DFT results

Sc₄Ir₂Pt in R3̄m | PET-MAD-S 1.6 (machine-learned potential) | Voigt–Reuss–Hill shear modulus 48.68 GPa | polycrystalline Young's modulus (Hill) 128.9 GPa | second-order elastic constant C11 185.2 GPa | second-order elastic constant C12 92.59 GPa | second-order elastic constant C13 93.44 GPa | second-order elastic constant C33 169.2 GPa
MgIn2O4 in Imma, Ge substituting for In (6-fold site), 1 in 8 | LDA (remark: doubtful: it includes the strain energy of another functional's geometry) | ΔE_sub 0.2 eV
Sr₃Ti₂SnO₉ in P3̄m1, Fe replacing Ti (FeTi), 1 in 4 | r²SCAN+rVV10 | total spin magnetic moment of the cell 4 μB | maximum atom-resolved spin moment 3.377 μB
PdNi₂B in Cmcm, Ga replacing B (GaB), 1 in 6 | r²SCAN+SOC (remark: doubtful: it includes the strain energy of another functional's geometry) | ΔE_sub 0.7 eV
Ru5Ir4 in I4/mmm, (100) surface, 16.1 Å film | LDA (remark: doubtful: it includes the strain energy of another functional's geometry) | surface energy σ 3.9 J/m^2
Y₃Cu₄Zn₂ in C2/m, (010) surface plane, 8.5 Å film | vdW-DF3-opt2 | WF 3.8 eV
NaLaSe₂ in R3̄m, neutral La vacancy (VLa), 52-atom cell, from the pure elements | r²SCAN+rVV10 | formation energy E_f 9.8 eV
BaPt₂AsSb in P2₁/m, (010) surface plane, 9.3 Å film | r2SCAN (remark: doubtful: the cells may differ in a second way, such as a distortion that only some of them made, so their differences needn't come from the stated change) | vertical distance between the film's topmost and bottommost nuclei 7.655 Å
InSnSe3 in P-1 | PET-OMat-S (machine-learned potential) | formation energy per atom -0.4 eV/atom
Ca2MgCu2 in P-3m1, Al substituting for Mg, 1 in 6 | r²SCAN+rVV10 | density of states within about 0.4 eV of the Fermi energy 0.627 states/eV per atom
NH4At in P-43m, (110) surface, 6.2 Å film | r2SCAN | electron affinity (EA) 2.2 eV
SrAuBiSe₃ in P2₁/m | PET-MAD-S 1.6+D3(BJ) (machine-learned potential) | volume per atom 26 Å³/atom
HfZr₅N₅ in C2/m, (100) surface plane, 4.8 Å film | BEEF-vdW | density of states within about 0.2 eV of the Fermi energy 0.611 states/eV per atom
La₂Ir₂Ni in C2/m, neutral H at an interstitial site (Hᵢ), 30-atom cell | PBEsol | density of states within about 0.4 eV of the Fermi energy 0.640 states/eV per atom
ScFe₄P₂ in P4₂/mnm, Pt replacing Fe (PtFe), 1 in 16 | optB86b-vdW (remark: doubtful: it includes the strain energy of another functional's geometry) | ΔE_sub 0.0 eV
Bi₂Sb₄S₄Te₅ in Cm, ultrathin sheet, 2 layers | r²SCAN+D3(BJ) | average electron effective mass 0.14 m_0
SrCu₂B₂O₆ in I4/mcm | PBEsol (remark: not the ground state) | maximum atom-resolved spin moment 0.607 μB
YScPd2, (110) film, about 7 Å thick, with Cu for the outermost Pd | PBEsol | WF 3.3 eV
ZrNi₃Ge₂ in P6₃/mmc | MACE-MPA-0 (machine-learned potential) | volume per atom 14 Å³/atom
Sc₃InN₄ in I4/mmm, C replacing N (CN) (next to 2 In and 4 Sc), 6.25% C | PBEsol | computed energy gap between occupied and unoccupied states 0.000 eV
BaCa₃Se₄ in P4/mmm, (110) surface plane, 15.3 Å film | HSEsol | ionization potential (IP) 5.0 eV
Ti₆MoCu in I4/mmm, (100) surface plane, 4.3 Å film | EAM (force field) | surface energy σ 1.5 J/m^2
tetragonal scheelite BiVO4 in I41/a, Co substituting for Bi, 1 in 4 | r2SCAN | computed widest band gap in the vicinity of the Fermi level 0.762 eV | computed energy gap between occupied and unoccupied states 0.762 eV
RuMn₃S₆ in R3̄, neutral Mn vacancy (VMn) (site 1 of 2), 30-atom cell | PBEsol (remark: not the ground state) | density of states within about 0.4 eV of the Fermi energy 0.519 states/eV per atom | spin polarisation in the vicinity of the Fermi level -16.55 % | total spin magnetic moment of the cell 18.08 μB | maximum atom-resolved spin moment 2.373 μB
Zr₃Ge₃N₈ in Imm2, neutral N vacancy (VN) (next to 3 Ge and 1 Zr), 28-atom cell | r2SCAN | computed energy gap between occupied and unoccupied states 0.000 eV
NiS2 in Pnnm, (100) surface, 18.1 Å film | PBEsol+DMFT | largest persistent d-electron local moment in the paramagnet 0.430 μB | largest equal-time local magnetic moment of any d shell 1.121 μB | quasiparticle mass renormalization 1.759
VInF₃ in C2/m, (110) surface plane, 11.1 Å film | HSEsol | magnetization M 0.5 Bohr magnetons per atom
Mo12PtGe3 in Pmmm, neutral Ge vacancy (site 2 of 2), 32-atom cell | optB88-vdW | density of states within about 0.4 eV of the Fermi energy 0.606 states/eV per atom
MnFe in R3̄m, (112̄0) surface plane, 6.1 Å film | PBEsol (remark: doubtful: the cells may be in different spin or electronic states, so their differences needn't come from the stated change) | surface energy σ 3.2 J/m^2
orthorhombic silicon(IV) sulfide in Ibam, Bi replacing Si (BiSi), 1 in 16 | r²SCAN+rVV10 | unit cell dimension a 5.405 Å | cell length b 9.853 Å | c lattice constant 5.597 Å | average nearest-neighbor distance at the 4-coordinate dopant site 2.587 Å | ΔV_atom/V_atom 1.949 %
In₂PAs in Cm | r2SCAN | unit cell dimension a 14.09 Å | cell length b 4.249 Å | c lattice constant 14.71 Å
SnGeSi₂O₈ in Pm | r2SCAN | formation energy per atom -2.3 eV/atom